half-Heusler NbIrGe (F-43m)
functional: r²SCAN
square of the largest thickness-shear coupling factor k: 0.1 %
largest effective e_31 of a substrate-clamped film: 0.14 C/m²
largest piezoelectric energy harvesting (PEH) figure of merit: 0.08 GPa

As2 La1 O2 Y1 Zn2 (P4mm)
functional: r²SCAN
square of the largest thickness-shear coupling factor k: 19.1 %
largest effective e_31 of a substrate-clamped film: 1.37 C/m²
largest piezoelectric energy harvesting (PEH) figure of merit: 7.7 GPa

Cu1 O8 V3 (Cm)
functional: PBEsol+U
square of the largest thickness-shear coupling factor k: 9.7 %
largest effective e_31 of a substrate-clamped film: 1.11 C/m²
largest piezoelectric energy harvesting (PEH) figure of merit: 5.7 GPa

scandium tantalate (Pnc2)
functional: r²SCAN
square of the largest thickness-shear coupling factor k: 20.7 %
largest effective e_31 of a substrate-clamped film: 2.03 C/m²
largest piezoelectric energy harvesting (PEH) figure of merit: 17.0 GPa

N11 Si6 Sm3 (P4bm)
functional: r²SCAN
square of the largest thickness-shear coupling factor k: 3.1 %
largest effective e_31 of a substrate-clamped film: 0.16 C/m²
largest piezoelectric energy harvesting (PEH) figure of merit: 0.22 GPa

NbO(PO4) (Pna21)
functional: r²SCAN
square of the largest thickness-shear coupling factor k: 0.2 %
largest effective e_31 of a substrate-clamped film: 0.42 C/m²
largest piezoelectric energy harvesting (PEH) figure of merit: 0.36 GPa

boron oxide-II
functional: r²SCAN
square of the largest thickness-shear coupling factor k: 5.8 %
largest effective e_31 of a substrate-clamped film: 0.90 C/m²
largest piezoelectric energy harvesting (PEH) figure of merit: 14.3 GPa

Ba1 P2 Si1 (I-42d)
functional: r2SCAN+rVV10 and r2SCAN
square of the largest thickness-shear coupling factor k: 3.8 %
largest effective e_31 of a substrate-clamped film: 0.71 C/m²
largest piezoelectric energy harvesting (PEH) figure of merit: 3.9 GPa

Nb1 Ni2 Sc1 Sn2 (R3m)
functional: r²SCAN
square of the largest thickness-shear coupling factor k: 0.8 %
largest effective e_31 of a substrate-clamped film: 0.47 C/m²
largest piezoelectric energy harvesting (PEH) figure of merit: 0.9 GPa

CuAlGeS4 (I-4)
functional: r²SCAN
square of the largest thickness-shear coupling factor k: 0.4 %
largest effective e_31 of a substrate-clamped film: 0.13 C/m²
largest piezoelectric energy harvesting (PEH) figure of merit: 0.22 GPa

Ag1 Al1 Se1 Te1 (Cc)
functional: r2SCAN+rVV10 and r2SCAN
square of the largest thickness-shear coupling factor k: 2.6 %
largest effective e_31 of a substrate-clamped film: 0.24 C/m²
largest piezoelectric energy harvesting (PEH) figure of merit: 0.7 GPa

O8 Sb3 Ta1 (Pc)
functional: r²SCAN
square of the largest thickness-shear coupling factor k: 3.8 %
largest effective e_31 of a substrate-clamped film: 1.89 C/m²
largest piezoelectric energy harvesting (PEH) figure of merit: 6.3 GPa

4H-AlN (P63mc)
functional: r²SCAN
square of the largest thickness-shear coupling factor k: 2.8 %
largest effective e_31 of a substrate-clamped film: 0.64 C/m²
largest piezoelectric energy harvesting (PEH) figure of merit: 5.2 GPa

Ca1 O6 Te1 Ti1 (P312)
functional: r²SCAN
square of the largest thickness-shear coupling factor k: 0.3 %
largest effective e_31 of a substrate-clamped film: 0.23 C/m²
largest piezoelectric energy harvesting (PEH) figure of merit: 0.37 GPa

O6 Ti2 Zr1 (Cm)
functional: r²SCAN
square of the largest thickness-shear coupling factor k: 33.4 %
largest effective e_31 of a substrate-clamped film: 3.69 C/m²
largest piezoelectric energy harvesting (PEH) figure of merit: 31.8 GPa

As1 P1 Sn1 Zn1 (I212121)
functional: r²SCAN
square of the largest thickness-shear coupling factor k: 0.1 %
largest effective e_31 of a substrate-clamped film: 0.07 C/m²
largest piezoelectric energy harvesting (PEH) figure of merit: 0 GPa

Se2 Te1 (C2)
functional: r2SCAN+rVV10 and r2SCAN
square of the largest thickness-shear coupling factor k: 38.3 %
largest effective e_31 of a substrate-clamped film: 1.35 C/m²
largest piezoelectric energy harvesting (PEH) figure of merit: 9.3 GPa

Mn1 S2 Sc2 Se2 (Cm)
functional: r2SCAN and PBEsol+U
square of the largest thickness-shear coupling factor k: 0.5 %
largest effective e_31 of a substrate-clamped film: 0.20 C/m²
largest piezoelectric energy harvesting (PEH) figure of merit: 0.25 GPa

Cu1 In1 Mn1 Te3 (Cm)
functional: r2SCAN+rVV10 and PBEsol+U
square of the largest thickness-shear coupling factor k: 0.2 %
largest effective e_31 of a substrate-clamped film: 0.09 C/m²
largest piezoelectric energy harvesting (PEH) figure of merit: 0.08 GPa

In2 O6 Sn1 Zn1 (R3)
functional: r²SCAN
square of the largest thickness-shear coupling factor k: 1.9 %
largest effective e_31 of a substrate-clamped film: 0.44 C/m²
largest piezoelectric energy harvesting (PEH) figure of merit: 1.8 GPa

As1 F1 Ni1 (P21)
functional: r2SCAN and PBEsol+U
square of the largest thickness-shear coupling factor k: 0.4 %
largest effective e_31 of a substrate-clamped film: 0.47 C/m²
largest piezoelectric energy harvesting (PEH) figure of merit: 0.47 GPa

As1 In1 O3 (R3m)
functional: r²SCAN
square of the largest thickness-shear coupling factor k: 20.2 %
largest effective e_31 of a substrate-clamped film: 0.96 C/m²
largest piezoelectric energy harvesting (PEH) figure of merit: 12.1 GPa

Ag2 Cd1 Se2 Si1 Te2 (C2)
functional: r2SCAN+rVV10 and r2SCAN
square of the largest thickness-shear coupling factor k: 2.7 %
largest effective e_31 of a substrate-clamped film: 0.26 C/m²
largest piezoelectric energy harvesting (PEH) figure of merit: 0.7 GPa

Ca4Al2Si2O11 (C2)
functional: r²SCAN
square of the largest thickness-shear coupling factor k: 0.9 %
largest effective e_31 of a substrate-clamped film: 0.43 C/m²
largest piezoelectric energy harvesting (PEH) figure of merit: 1.2 GPa